{"formula": "ZnInGaTe3S", "sg": "P1", "xc": "r2SCAN and r2SCAN+rVV10", "high-frequency dielectric constant ε∞": 8.03, "ε0 − ε∞": 3.11, "RI": 2.83, "refractive index anisotropy (Δn)": 0.117, "reflectance in the transparent region below the gap": 0.229, "electronic polarisability [Å³ per formula unit]": 34.6}
{"formula": "lithium hexafluoroniobate (LiNbF6)", "sg": "R-3", "xc": "DFT-r2SCAN", "ΔHf [eV atom⁻¹]": -3.38}
{"formula": "selenium monosulfide (SeS)", "sg": "C2", "case": "electrons in the conduction band", "xc": "HSE06+SOC", "absolute Seebeck coefficient S(T = 900 K) at doping level N = 1e+18 cm⁻³ [μV/K]": -715, "absolute Seebeck coefficient S(T = 900 K) at doping level N = 1e+19 cm⁻³ [μV/K]": -517, "absolute Seebeck coefficient S(T = 900 K) at doping level N = 1e+20 cm⁻³ [μV/K]": -322, "absolute Seebeck coefficient S(T = 900 K) at doping level N = 1e+21 cm⁻³ [μV/K]": -145}
{"formula": "CdZnO2", "sg": "P-4m2", "case": "p-type transport", "xc": "HSE06+SOC", "absolute Seebeck coefficient S(T = 300 K) at doping level N = 1e+18 cm⁻³ [μV/K]": 612, "absolute Seebeck coefficient S(T = 300 K) at doping level N = 1e+19 cm⁻³ [μV/K]": 414, "absolute Seebeck coefficient S(T = 300 K) at doping level N = 1e+20 cm⁻³ [μV/K]": 224, "absolute Seebeck coefficient S(T = 300 K) at doping level N = 1e+21 cm⁻³ [μV/K]": 87}